DFT results

Task: estimate the PBEsol result for wurtzite indium mononitride (+1.8% shear, axes [1-100] and [11-20]).
Answer: strain energy E_s 0.821 meV atom⁻¹ and shear stress τ 0.958 GPa